{"compound": "Li12Ba4La", "space_group": "Pmm2", "method": "r2SCAN", "D_calc [g/cm3]": 2.25, "energy relative to the most stable decomposition products [meV atom⁻¹]": 50, "E_coh [eV/atom]": 1.77, "total DOS at the Fermi energy [per eV per atom]": 0.63}
{"compound": "CeW4B5", "space_group": "Cmcm", "method": "PBE", "D_calc [g/cm3]": 12.85, "energy relative to the most stable decomposition products [meV atom⁻¹]": 38, "E_coh [eV/atom]": 7.30, "total DOS at the Fermi energy [per eV per atom]": 0.63}